Computed values

rhombohedral Ga2NP (No. 160), sulfur substitutional on phosphorus, 1/7 substitution / DFT-PBEsol / a-axis lattice constant: 3.517 angstrom / lattice parameter c: 17.51 angstrom / ⟨dNN⟩ (dopant site, 4-fold coordination): 2.340 angstrom / relative change in volume per atom: 0.565 %
trigonal Sc2GaN3 (No. 164) / PET-OMat-S+D3(BJ) (machine-learned potential) / atomic volume: 10.7 Å^3/atom
(11-20)-oriented trigonal SnGe2SeTe2 surface (No. 156), thickness t = 4.2 Å / rSCAN / electron affinity: 4.02 eV
tolbachite (copper(II) chloride), 2D sheet, thickness of 3 layers / PBE+D3(BJ) / ionization energy: 6.59 eV